When interstitial He in TiSi2 [Fddd] (under 1 bar of He, if no compound forms) is calculated with PBEsol on rescaled r²SCAN geometries (remark: not checked against measurements), the base-10 logarithm of the solid solubility of helium at 100 °C in atoms per matrix atom is -58.3, the base-10 logarithm of the solid solubility of helium at 400 °C in atoms per matrix atom is -35.0 and the base-10 logarithm of the solid solubility of helium at 800 °C in atoms per matrix atom is -24.2.

We ran a mean-field microkinetic model on optB88-vdW//rev-vdW-DF2 (worse than guessing on published processes) on thermal ALD of Ir on Ir(111) from Ir(acac)3, then NH3 (doses: 10 Pa for 2 s then 100 Pa for 10 s, with 5 s purges, acac: acetylacetonate) (remark: this model missed its lab check; the model has no sink for the precursor's carbon, so any that stays limits growth; no growth of Ir, with solid C favoured; that may be false, as this functional puts deposition too far uphill) and found that its net growth per cycle (GPC) of Ir at 100 °C is 0.00 atoms/nm² and its net growth per cycle (GPC) of Ir at 200 °C is 0.00 atoms/nm².

When the Taᵢ defect in Si (in its lowest form at each charge) is calculated with HSE, the (0/-1) charge transition level above the VBM at -1.5% hydrostatic volume change is 0.946 eV, the (0/-1) charge transition level above the VBM at +1.5% hydrostatic volume change is 0.996 eV, the charge transition level ε(0/-1) relative to the VBM at -2% biaxial strain in the (001) plane, most favorable defect orientation is 0.856 eV, the thermodynamic transition level (0/-1) relative to the valence band maximum, uniaxial stress along [110] giving -1% strain, energetically preferred orientation is 0.891 eV and the thermodynamic transition level (0/-1) relative to the valence band maximum, uniaxial stress along [110] giving +1% strain, energetically preferred orientation is 0.947 eV.

We ran rev-vdW-DF2//r²SCAN+rVV10 on the reaction O-H* + Hf(MeCp)2Me(OMe) → O-Hf(MeCp)2(OMe)* + CH4 (Hf(MeCp)2Me(OMe) = methoxo(methyl)bis(methylcyclopentadienyl)hafnium) at a full inhibitor layer of trimethoxy(propyl)silane (bound by Si(nPr)(OMe)3 + H* → SiC5H13O2* + CH4O; 2.5 per nm²), less one molecule per cell, on amorphous HfO₂ with 6.7 OH per 100 Å² of surface (1.19 nm² cell) (remark: not checked against measurements; a spectator ligand has slipped on or left its metal; one patch of a glass that a learned potential made) and found that its saddle-point energy relative to the isolated reactants is 1.08 eV, its energy barrier with respect to the adsorbed state is 2.05 eV and its ΔETS = ETS(with inhibitor) − ETS(without inhibitor), best site on each surface is 1.48 eV.

We ran HSE on Ti on Ga's site next to a vacancy of Ga in β-Ga2O3 [C2/m] (charge 0, spin 1, on the Ga site with 4 O at a mean 1.84 Å and the Ga site with 4 O at a mean 1.84 Å, about C2h symmetry, nucleus: O with 2 Ga at 1.98 Å, with the most spin, mean of 2 alike) and found that its ¹⁷O A_iso is -23.1 MHz, its A_dip(¹⁷O) (A∥ = A_iso + 2A_dip) is -67.9 MHz, its oxygen-17 quadrupole coupling constant (QCC) is -14.8 MHz, its η is 0.30, its local spin population from Voronoi analysis is 0.937 electrons and its Ns↑ − Ns↓ in the atom's PAW sphere is 0.013 electrons.

We ran HSE on Ge on Ga's site next to a vacancy of Ga in wurtzite GaN [P63mc] (charge +1, spin 3/2, about C1 symmetry, nucleus: Ga with 4 N at 1.92 to 1.97 Å, 5.18 Å from the atom with the most spin) (remark: the ground state is unsure) and found that its ⁶⁹Ga quadrupole coupling constant is -9.57 MHz, its η is 0.24, its local spin population from Voronoi analysis is -0.005 electrons, its Ns↑ − Ns↓ in the atom's PAW sphere is -0.006 electrons, its Np↑ − Np↓ in the atom's PAW sphere is -0.011 electrons and its integrated d spin density inside the atomic PAW sphere is 0.010 electrons.

We ran ωB97M-V//ωB97X-D3(BJ) on the dissociative (e,2e) reaction of gas-phase AlF₂I leading to neutral AlFI and the F⁺ ion (remark: not checked against measurements) and found that its thermodynamic threshold (T = 0 K) is 23.98 eV.

We ran r²SCAN-D4//ωB97X-D3(BJ) on the FeBr⁻ + CO⁺ ion-pair channel of gas-phase FeBr(CO) under electron impact (remark: not checked against measurements) and found that its thermodynamic threshold (T = 0 K) is 14.26 eV.

When [Al(C₆H₆O₇)(H₂O)₃]+ in water (octahedral, singlet, ligand bound by 1 alcohol OH and 2 carboxyl O, protonated at carboxyl O and coordinated alcohol O; ligand, in any protonation state: citrate) is calculated with ωB97M-V/SMD//B3LYP-D4 with 12 explicit outer waters, the total charge on the outer waters from IAO population analysis is 0.43 e.

When the decomposition of adsorbed SiH₃N(C(CH₃)(NCH₃))(CH₃) to adsorbed N,N'-dimethylacetamidinate and adsorbed SiH₃ over Cu(111) (Me-amd: N,N'-dimethylacetamidinate) is calculated with r²SCAN+rVV10//rev-vdW-DF2 (remark: not checked against measurements), the energy of reaction with all species adsorbed separately is -0.13 eV.

When the reaction MoO2Br2(g) + 5 SiH2I2(g) → MoSi2(s) + SiBr2(g) + 2 SiO(g) + 5 H2(g) + 10 I(g) is calculated with rev-vdW-DF2 (remark: this method missed its lab check, putting depositions too far uphill), the electronic energy change of the reaction, ΔE is 19.16 eV, the Gibbs free energy of reaction at 200 °C and 1 bar partial pressure of each gas is 12.87 eV, the Gibbs free energy of reaction at 300 °C and 1 bar partial pressure of each gas is 11.61 eV and the Gibbs free energy of reaction at 400 °C and 1 bar partial pressure of each gas is 10.34 eV.

When the formation of cyclo[CH(SiI₂)CHCHCHCH]* and I* from cyclo[CH(SiI₃)CHCHCHCH]* on the Si termination of IrSi(011) (lattice constants b < a < c) is calculated with optB88-vdW//rev-vdW-DF2 (remark: the same calculation in rev-vdW-DF2 missed its lab check), the forward barrier Ea,fwd, referenced to the adsorbed reactant is 0.46 eV and the saddle-point energy with respect to the gaseous reactant is -1.43 eV.

We ran B2GP-PLYP-D3(BJ)//ωB97X-D3(BJ) on the gas-phase dissociative ionization e⁻ + SnF4(NCMe) → SnF4⁺ + MeCN + 2 e⁻ (NCMe: acetonitrile) (remark: not checked against measurements) and found that its thermodynamic threshold (T = 0 K) is 15.03 eV.

We ran r²SCAN on an O atom (bonded to 3 In at 2.06 to 2.18 Å) in amorphous oxide with a metal composition of In:Ga:Zn = 5:1:3 (defect-free, quenched sample 3) (remark: such values missed their lab check; a learned potential made the glass) and found that its oxygen-17 quadrupolar coupling C_Q is 4.85 MHz and its quadrupole asymmetry parameter η is 0.39.

When the etch step *Mo + *O → MoO(g) (the Mo is an adatom, and takes O from the terrace) on Mo(110) with a terrace O coverage of 0.9 nm⁻² (1.12 nm² cell) is calculated with transition-state theory on r²SCAN+rVV10 (remark: not checked against measurements; a higher saddle may lie on the way; the products lie above the transition state), the log10 of the first-order rate constant k (s⁻¹) for crossing the barrier at 25 °C is -3.7, the log10 of the first-order rate constant k (s⁻¹) for crossing the barrier at 250 °C is 3.3 and the log10 of the first-order rate constant k (s⁻¹) for crossing the barrier at 600 °C is 7.0.

When the reaction O-H* + MoOCl4 → O-MoOCl3* + HCl on amorphous SiO₂ with 4.1 OH per 100 Å² of surface (1.45 nm² cell) is calculated with ωB97M-V//r²SCAN+rVV10 (remark: not checked against measurements; one patch of a glass that a learned potential made; the slab has a lower form), the adsorbed-product state energy with respect to the isolated reactants is -0.42 eV, the ΔEr for non-interacting reactants going to non-interacting products is -0.06 eV, the reaction energy from the separated reactants to the separated products, with the surface annealed is -0.63 eV and the energy of desorption of the volatile product is 0.36 eV.